cubic Sc2CoLi [Fm-3m, #225] was studied in WC, where its density of states within about 0.2 eV of the Fermi energy equals 0.657 states/eV per atom, its mean carrier speed at the Fermi energy equals 3.776 10⁵ m/s, its G_VRH equals 28.77 GPa, its Young's modulus (Voigt–Reuss–Hill average) equals 77.19 GPa, its elastic stiffness constant C11 equals 142.1 GPa and its elastic stiffness constant C12 equals 50.77 GPa.
Within GGA-PBEsol, rhombohedral AlInMgO4 [R3m, #160] (at 4.5 GPa) is found to have an atomic volume of 11.1 Å³ per atom.
cubic Fe4TbSb12 [Im-3, #204] was studied in GGA-PBE, where its cell parameter a equals 9.167 Å.
Experiment gives SiC (α, wurtzite, P63mc) an electron mass of 0.6 m_e. 14H-SiC was studied in WC, where its conduction-band effective mass equals 0.44 m₀.